Computed values

Q: What does r2SCAN give for the copper silicide Cu2Si3 in #164?
A: The density of states within about 0.2 eV of the Fermi level is 0.343 states/eV per atom.

Task: estimate the r2SCAN result for the Nb-Pt-Li compound Nb2PtLi3 in #25.
Answer: formation energy 0.12 eV per atom

Q: What does PBEsol+DMFT give for Mn2CdSSe2 in #44 (remark: not the ground state)?
A: The largest lasting moment of a d shell in the paramagnet is 4.807 μB and the largest instantaneous moment of a d shell is 4.827 μB.

Task: estimate the PET-OMat-S (machine-learned potential) result for the hafnium niobium tungsten carbide HfNb2WC3 in #160.
Answer: shear modulus (Hill average) 82.73 GPa, Young's modulus (Hill average) 223.9 GPa, elastic constant C11 457.1 GPa, elastic constant C12 141.8 GPa, elastic constant C13 162.4 GPa and elastic constant C33 441.4 GPa

Task: estimate the r2SCAN result for K2TaCl6 in Fm-3m (-0.5% biaxial strain in the (110) plane).
Answer: density of states within about 0.2 eV of the Fermi level 0.980 states/eV per atom, energy relative to the unstrained cell 0.237 meV/atom and mean in-plane stress, positive in tension -0.171 GPa

Q: What does r2SCAN give for Ga4AlBAs4Sb2 in Cm?
A: The volume is 22.9 Å³ per atom.

Q: What does PBEsol+DMFT give for the Mo-Rh-Pt compound Mo2RhPt in #65?
A: The largest lasting moment of a d shell in the paramagnet is 0.116 μB, the largest instantaneous moment of a d shell is 1.774 μB and the mass enhancement of the quasiparticles is 1.132.

Q: What does PBEsol give for the Pt-Fe compound PtFe5 in #12 (treated as non-magnetic)?
A: The density of states within about 0.2 eV of the Fermi level is 1.540 states/eV per atom and the energy relative to the ferromagnetic start is 132.5 meV per Fe atom.

Q: What does r2SCAN give for Ga3AlS4Br4 in #8?
A: The theoretical smallest direct gap is 2.867 eV.

Task: estimate the r2SCAN result for the Mo-Al compound MoAl2 in #181.
Answer: density 5.459 g/cm³, mean distance to the nearest neighbour 2.650 Å, lattice constant a 4.822 Å, lattice constant c 6.793 Å and mean distance from the Mo site to its 10 nearest neighbours 2.731 Å

Q: What does OFR2 give for the calcium zinc silicide CaZn2Si2 in #139 (in the CaAu2Si2 lattice)?
A: The density of states within about 0.2 eV of the Fermi level is 0.161 states/eV per atom.

Task: estimate the BEEF-vdW result for the Mg-Zn compound Mg7Zn in #187 (remark: doubtful).
Answer: density of states within about 0.2 eV of the Fermi level 0.342 states/eV per atom